Calculated properties

Calculations on C on Si's site next to a vacancy of Si in α-quartz SiO2 in P3221 with HSE (remark: the host may rearrange around C_Si–v_Si(-1); C_Si–v_Si can rearrange into a lower defect) yield a net spin moment at charge -1 of 1 μ_B.

Calculations on Si_{Hf}–F_{i} in monoclinic HfO2 with HSE (remark: Si_Hf–F_i can rearrange into a lower defect) yield a net spin moment at charge -1 of 0 μ_B.

With HSE, we obtain for Al_{Si}–Mg_{Si} in beta-Si3N4 a net spin moment at charge 0 of 1 μ_B, a net spin moment at charge -1 of 0 μ_B, a net spin moment at charge -2 of 1 μ_B and a net spin moment at charge -3 of 0 μ_B.

With HSE, we obtain for C_{i}–H_{i} in 4H-SiC in P6_3mc a net spin moment at charge +1 of 0 μ_B, a net spin moment at charge 0 of 1 μ_B and a net spin moment at charge -1 of 0 μ_B.

Calculations on Hf_{In}–Vac_{Ga} in InGaZnO4 in P2/m (ordered alloy structure) with HSE (remark: Hf_In–v_Ga(+3) can rearrange into a lower defect; the host may rearrange around Hf_In–v_Ga(+3); Hf_In–v_Ga can rearrange into a lower defect; another spin is within 0.1 eV) yield a net spin moment at charge +3 of 3 μ_B.

With HSE, we obtain for Ge on Ga's site next to Ge on Ga's site in beta-Ga2O3 in C2/m a net spin moment at charge +2 of 0 μ_B.

With HSE, we obtain for Li_{Ga}–Mn_{Ga} in GaN (remark: another spin is within 0.1 eV) a net spin moment at charge +1 of 1 μ_B.

Calculations on F_{O}–W_{Hf} in ordered Hf0.5Zr0.5O2 in Pc (ordered alloy structure) with HSE yield a net spin moment at charge +3 of 0 μ_B, a net spin moment at charge +2 of 1 μ_B, a net spin moment at charge +1 of 2 μ_B, a net spin moment at charge 0 of 3 μ_B and a net spin moment at charge -1 of 2 μ_B.